Simulation summary

[SevenNet-l3i5 (machine-learned potential)] CsRbBr2 (space group P4/mmm, no. 123): cell volume per atom = 39.8 Å^3/atom
[GGA-PBEsol] NaCl-type indium monoselenide, Cd incorporated on the In sublattice (Cd_In), on 1 of 16 sublattice sites: density of states within about 0.4 eV of the Fermi energy = 0.418 states/eV per atom
[TPSS] CaHgGeSb2 (space group P-6m2), Sc substituting for Ca, 25% Sc: density of states within about 0.4 eV of the Fermi energy = 0.409 states/eV per atom
[r²SCAN] Ga2AlN3 (space group Imm2, no. 44), Si incorporated on the Ga sublattice (Si_Ga), on 1 of 10 sublattice sites: cell length a = 3.145 Å, unit cell dimension b = 9.430 Å, cell length c = 4.440 Å, average distance from the impurity site to the 4 nearest atoms = 1.781 Å, ΔV_atom/V_atom = -0.691 %